First-principles data

| formula | case | method | remark | result |
|---|---|---|---|---|
| fragmentation of OsBr into osmium and bromine atoms in the vapor phase | - | r2SCAN-D4//ωB97X-D3(BJ) | not checked against measurements; includes a large, rough spin-orbit shift | bond dissociation energy at 0 K 3.41 eV |
| reaction 3 MoI4(g) + 1/2 Si2Cl6(g) + 3/2 H2(g) → Mo3Si(s) + 6 I2(g) + 3 HCl(g) | - | optB88-vdW//rev-vdW-DF2 | this method missed its lab check, putting depositions too far uphill | electronic reaction energy 4.81 eV; reaction free energy with each gas at 1 bar (200 °C) 2.62 eV; reaction free energy with each gas at 1 bar (300 °C) 2.19 eV; reaction free energy with each gas at 1 bar (400 °C) 1.77 eV |
| the gas-phase reaction Hf(nPr)(OMe)3 → Hf(OMe)3 + nPr | - | a collision-limit estimate on ωB97M(2)//PBE0-D3(BJ) | not checked against measurements | log10 of an upper bound on the high-pressure rate constant in s⁻¹ (200 °C) -12.2; log10 of an upper bound on the high-pressure rate constant in s⁻¹ (300 °C) -6.3; log10 of an upper bound on the high-pressure rate constant in s⁻¹ (400 °C) -2.2 |
| low-cristobalite SiO2 (101) facet terminated by single silanols at 4.9/nm² | O atom (in a molecule with no bond to the surface; bonded to H and C; accepting an H bond from O, donating an H bond to O) of intact adsorbed acetylacetone (enol), coverage 0.61 per nm² | r2SCAN+rVV10 | - | bond length O-H 1.03 Å; bond length O-C 1.33 Å; hydrogen-bond length from H to its acceptor (accepted from O) 1.80 Å; hydrogen-bond length from H to its acceptor (donated to O) 1.49 Å; height above the adsorbate-free surface's top heavy atom 1.7 Å |